delafossite CuGaO2 in R-3m, temperature: 300, grain: 20, mass of: Ga, mass: 52.0 by Boltzmann equation in r2SCAN+U, with Ga's mass set to 52 -> average lattice thermal conductivity for a grain size of 20 nm at 300 K (BTE, r2SCAN+U, atomic mass of one element changed) 9.35 W/m-K
gallium antimonate in Cmmm, temperature: 300, grain: 20, mass of: Ga, mass: 52.0 by Boltzmann equation in r2SCAN+U, with Ga's mass set to 52 -> average lattice thermal conductivity for a grain size of 20 nm at 300 K (BTE, r2SCAN+U, atomic mass of one element changed) 10.62 W/m-K